Formula  Space group  Case  Functional  Remark  ¹⁷O isotropic hyperfine coupling constant [MHz]  ¹⁷O anisotropic HFCC A_aniso (A∥ = A_iso + 2A_aniso) [MHz]
monoclinic HfO2  P21/c  Ti on Hf's site next to interstitial N, charge 0, spin 1/2, about C1 symmetry, nucleus: O with 1 Ti at 1.94 Å and 2 Hf at 2.05 to 2.11 Å, 2.94 Å from the atom with the most spin  r²SCAN on HSE06 geometries  this charge is never the stable one; in a test radical the isotropic part was over 25% off the all-electron value  -6.45  -3.36
α-aluminium oxide  -  C_O–F_O center, charge +1, spin 1, about C1 symmetry, nucleus: O with 4 Al at 1.84 to 2.01 Å, 2.73 Å from the atom with the most spin  r²SCAN on HSE06 geometries  the ground state is unsure; in a test radical the isotropic part was over 25% off the all-electron value  -14.1  -3.81